{"compound": "monoclinic PbZn5S4Te2", "space_group": "Cm", "system": "with the lattice vectors of HgZn5S4Te2", "method": "PBEsol+D3", "calculated Eg [eV]": 1.2}
{"compound": "tetragonal Mg4Nb2Pd3Au3", "space_group": "I4/mmm", "method": "r2SCAN-L", "electronic DOS in a window of about ±0.4 eV centered on the Fermi energy [states/eV per atom]": 0.535}
{"compound": "tetragonal BaCa4Cd", "space_group": "P4/mmm", "method": "AM05", "electronic DOS in a window of about ±0.2 eV centered on the Fermi energy [states/eV per atom]": 1.067, "arithmetic mean of the Voigt and Reuss shear moduli [GPa]": 10.18, "Hill-averaged Young's modulus [GPa]": 26.87, "speed of sound (shear waves, polycrystal) [km s⁻¹]": 1.829, "Debye temperature ΘD from the average sound velocity [K]": 182.5}
{"compound": "TiRuIr6", "space_group": "P4/mmm", "method": "OFR2", "electronic DOS in a window of about ±0.2 eV centered on the Fermi energy [states/eV per atom]": 0.830}
{"compound": "orthorhombic ZrNb3CN3", "space_group": "Amm2", "method": "PET-OMAD-S (machine-learned potential)", "formation energy from the elements [eV per atom]": -1.3}
{"compound": "Y2CS", "space_group": "R3m", "system": "-2.25% biaxial strain in the (11-20) plane", "method": "DFT (r2SCAN)", "E(ε) − E(0) [meV atom⁻¹]": 15.07, "direction-averaged in-plane stress σip (positive for tension) [GPa]": -5.668}
{"compound": "MgCu2Se2", "space_group": "P-3m1", "method": "hybrid DFT (HSE06)", "atomic volume [Å³ per atom]": 18}
{"compound": "rhombohedral KNbSe3", "space_group": "R-3", "method": "DFT (PBEsol)", "formation energy from the elements [eV per atom]": -0.9}
{"compound": "tetragonal MgZrZn", "space_group": "P4/nmm", "system": "(001) biaxial strain, ε = +2.4%", "method": "DFT (LDA)", "electronic DOS in a window of about ±0.2 eV centered on the Fermi energy [states/eV per atom]": 0.691, "direction-averaged in-plane stress σip (positive for tension) [GPa]": 1.193}
{"compound": "orthorhombic Li2CaI4", "space_group": "Cmmm", "method": "DFT (r2SCAN)", "effective mass of electrons [m0]": 0.73}
{"compound": "tetragonal PrOF", "space_group": "P4/nmm", "method": "MS-B86bl", "maximum local spin moment [μ_B]": 1.883}
{"compound": "hexagonal Y3CuZn3Si2", "space_group": "P-62m", "method": "PET-OMat-S (machine-learned potential)", "formation energy from the elements [eV per atom]": -0.6}
{"compound": "cubic MgScRuCu", "space_group": "F-43m", "method": "DFT (LDA)", "electronic DOS in a window of about ±0.2 eV centered on the Fermi energy [states/eV per atom]": 0.302, "average vF [10⁵ m/s]": 3.963}
{"compound": "tetragonal SrRu2GeAs", "space_group": "I4mm", "method": "PET-OMat-S (machine-learned potential)", "bulk modulus B0 [GPa]": 76}
{"compound": "GaAl3As4", "space_group": "P-43m", "system": "+1.5% biaxial strain in the (001) plane", "method": "DFT (PBEsol)", "atomic volume [Å³ per atom]": 23}
{"compound": "orthorhombic Sc3VO4Cl4", "space_group": "Fmm2", "method": "BEEF-vdW", "magnetization M [μB per atom]": 0.2}